Task: estimate the diffusion Monte Carlo on cohesion (with LDA's fixed nodes, against r2SCAN) result for CsIO3 [R3m].
Answer: DMC correction to the cohesive energy -0.12 eV atom⁻¹

Q: What does diffusion Monte Carlo on cohesion (with LDA's fixed nodes, against r2SCAN) give for paraelectric barium aluminum oxide?
A: The DMC correction to the cohesive energy is -0.05 eV atom⁻¹.